Calculated properties

## Sn2Ca6NF (space group Fm-3m), (111) surface plane
r2SCAN meta-GGA results
remark: may be polar
surface energy: 0.80 J/m²

## SnTi3Nd4O14 (space group R-3m), (11-20) surface plane
r2SCAN meta-GGA results
surface energy: 1.23 J/m²

## WNbB (space group Cmcm), (001) surface plane
r2SCAN meta-GGA results
surface energy: 3.84 J/m²

## Y4C5 (space group Pbam), (100) surface
r2SCAN meta-GGA results
surface energy: 1.39 J/m²

## Ba4SrSn11O16 (space group Pm), (10-1) surface
r2SCAN meta-GGA results
surface energy: 0.43 J/m²

## Al12Sr (space group I4/mmm), (301) surface plane
r2SCAN meta-GGA results
surface energy: 0.93 J/m²

## CoTcTi2 (space group Fm-3m), (110) surface plane
r2SCAN meta-GGA results
surface energy: 2.70 J/m²

## Au3Ba6Sb (space group Amm2), (011) surface plane
r2SCAN meta-GGA results
surface energy: 0.39 J/m²

## Mo2V2C3 (space group C2/m), (31-1) surface plane
r2SCAN meta-GGA results
surface energy: 1.77 J/m²

## Ga7Sr2Li (space group P-4m2), (101) surface plane
r2SCAN meta-GGA results
surface energy: 0.86 J/m²

## VCdLiO4 (space group Cmcm), (100) surface plane
r²SCAN+U results
surface energy: 0.74 J/m²

## I3Br (space group P-1), (122) surface plane
r²SCAN+rVV10 results
surface energy: 0.18 J/m²

## AlHo3C3 (space group Pmma), (201) surface plane
r²SCAN+D4 results
surface energy: 1.74 J/m²

## InEr3S6 (space group Pnnm), (100) surface plane
r2SCAN meta-GGA results
surface energy: 0.48 J/m²

## Ti2In2O7 (space group Fd-3m), (211) surface plane
r2SCAN meta-GGA results
remark: perhaps lowered by a distortion
surface energy: 0.96 J/m²

## In2MgCu2S5 (space group C222), (101) surface plane
r2SCAN meta-GGA results
surface energy: 0.55 J/m²